Simulation summary

Calculations on monoclinic TeSO4 (#9) with DFT (r2SCAN) yield a mass density of 4.10 g/cm³, a ΔE vs. competing phases of 90 meV/atom and an energy of cohesion of 3.82 eV atom⁻¹. Calculations on hexagonal Lu3Ni8Al intermetallic (#194) with DFT (r2SCAN) yield a mass density of 10.17 g/cm³, a ΔE vs. competing phases of 13 meV/atom, an energy of cohesion of 4.95 eV atom⁻¹ and a total density of states (TDOS) at EF of 0.72 per eV per atom. With DFT (r2SCAN), we obtain for YMn6Sn6 (P6/mmm) a mass density of 7.35 g/cm³, a ΔE vs. competing phases of 4 meV/atom, an energy of cohesion of 3.50 eV atom⁻¹ and a total density of states (TDOS) at EF of 0.64 per eV per atom. Calculations on cubic AlCr2S4 (aluminum chromium sulfide) (#227) with DFT (r2SCAN) yield a mass density of 3.40 g/cm³, a ΔE vs. competing phases of 28 meV/atom, an energy of cohesion of 4.27 eV atom⁻¹ and a total density of states (TDOS) at EF of 0.42 per eV per atom. Calculations on rhombohedral Y6TaO12 (yttrium tantalum oxide) (#148) with DFT (r2SCAN) yield a mass density of 5.85 g/cm³, a ΔE vs. competing phases of 25 meV/atom, an energy of cohesion of 7.17 eV atom⁻¹ and a total density of states (TDOS) at EF of 0.45 per eV per atom. With DFT-PBEsol, we obtain for tetragonal MoB (molybdenum monoboride) (#141) a mass density of 8.73 g/cm³, a ΔE vs. competing phases of -104 meV/atom and a total density of states (TDOS) at EF of 0.32 per eV per atom. As measured, it has a density of 8.77 g/cm³ (α, tetragonal, theoretical density). Calculations on orthorhombic Y3Pt2Zn3 intermetallic (#63) with DFT (r2SCAN) yield a mass density of 8.61 g/cm³, a ΔE vs. competing phases of 51 meV/atom, an energy of cohesion of 4.36 eV atom⁻¹ and a total density of states (TDOS) at EF of 0.61 per eV per atom. With DFT (r2SCAN), we obtain for orthorhombic La4Ni3Zn intermetallic (#25) a mass density of 6.90 g/cm³, a ΔE vs. competing phases of 21 meV/atom, an energy of cohesion of 4.16 eV atom⁻¹ and a total density of states (TDOS) at EF of 0.90 per eV per atom. Calculations on monoclinic Fe8Al2Si (iron aluminum silicide) (#12) with DFT-PBEsol yield a mass density of 7.31 g/cm³, a ΔE vs. competing phases of 48 meV/atom and a total density of states (TDOS) at EF of 0.71 per eV per atom. With r²SCAN+rVV10, we obtain for CuBe2AlTe4 (I-42m) a mass density of 5.20 g/cm³, a ΔE vs. competing phases of 17 meV/atom and an energy of cohesion of 3.62 eV atom⁻¹. With DFT (r2SCAN), we obtain for α-quartz germania (spin polarization neglected) a mass density of 4.26 g/cm³ and an energy of cohesion of 4.95 eV atom⁻¹. When GeO2 (hexagonal, P3121) is measured, the density is 4.25 g/cm³ (298 K) and the cohesive energy is 4.9094 eV per atom (0 K). With r²SCAN+rVV10, we obtain for cubic NiSbS (nickel antimony sulfide) (#198) a mass density of 6.85 g/cm³, a ΔE vs. competing phases of -25 meV/atom, an energy of cohesion of 3.97 eV atom⁻¹ and a total density of states (TDOS) at EF of 0.40 per eV per atom. Experimentally, it has a density of 6.65 g/cm³ (ullmannite, specific gravity of mineral). Calculations on triclinic Mg4Sb2O9 (#2) with DFT (r2SCAN) yield a mass density of 4.96 g/cm³, a ΔE vs. competing phases of 15 meV/atom and an energy of cohesion of 4.84 eV atom⁻¹. Calculations on monoclinic Sr23GeNb4O32 (#8) with DFT (r2SCAN) yield a mass density of 4.73 g/cm³, a ΔE vs. competing phases of 68 meV/atom and an energy of cohesion of 5.64 eV atom⁻¹. Calculations on tetragonal Sc2Co5GaB2 (scandium cobalt gallium boride) (#127) with DFT-PBEsol yield a mass density of 7.27 g/cm³, a ΔE vs. competing phases of -57 meV/atom and a total density of states (TDOS) at EF of 0.41 per eV per atom. Calculations on LaPtSn (P-62m) with DFT (r2SCAN) yield a mass density of 10.48 g/cm³, a ΔE vs. competing phases of -69 meV/atom, an energy of cohesion of 5.45 eV atom⁻¹ and a total density of states (TDOS) at EF of 0.27 per eV per atom. Calculations on tetragonal RuCeAsN (#129) with DFT (r2SCAN) yield a mass density of 7.99 g/cm³, a ΔE vs. competing phases of -106 meV/atom, an energy of cohesion of 5.65 eV atom⁻¹ and a total density of states (TDOS) at EF of 0.32 per eV per atom. With r²SCAN+rVV10, we obtain for triclinic Ga15MoGe4Sb8Te4 (#1) a mass density of 5.52 g/cm³, a ΔE vs. competing phases of 109 meV/atom and an energy of cohesion of 3.25 eV atom⁻¹. With r²SCAN+rVV10, we obtain for Ca3InSn3 (P-1) a mass density of 4.84 g/cm³, a ΔE vs. competing phases of 32 meV/atom, an energy of cohesion of 3.47 eV atom⁻¹ and a total density of states (TDOS) at EF of 0.39 per eV per atom. Calculations on Ce2Ni3Ga5 (Ibam) with DFT (r2SCAN) yield a mass density of 7.78 g/cm³, a ΔE vs. competing phases of -5 meV/atom, an energy of cohesion of 4.22 eV atom⁻¹ and a total density of states (TDOS) at EF of 0.74 per eV per atom. Calculations on La4SnTe3 (I4/mmm) with r²SCAN+rVV10 yield a mass density of 6.41 g/cm³, a ΔE vs. competing phases of -3 meV/atom, an energy of cohesion of 5.16 eV atom⁻¹ and a total density of states (TDOS) at EF of 0.45 per eV per atom. Calculations on orthorhombic HgZn3Te4 (mercury zinc telluride) (#31) with r²SCAN+rVV10 yield a mass density of 6.36 g/cm³, a ΔE vs. competing phases of 9 meV/atom and an energy of cohesion of 2.39 eV atom⁻¹. Calculations on AgCd2GaSe4 (Cm) with r²SCAN+rVV10 yield a mass density of 5.64 g/cm³, a ΔE vs. competing phases of 50 meV/atom and an energy of cohesion of 3.03 eV atom⁻¹. In experiments on AgCd2GaSe4 (orthorhombic wurtzite superstructure), the density is 5.763 g/cm³ (calculated from lattice parameters). Calculations on triclinic Li2MnW2O8 (lithium manganese tungsten oxide) (#2) with r²SCAN+U yield a mass density of 6.68 g/cm³ and a ΔE vs. competing phases of -3 meV/atom.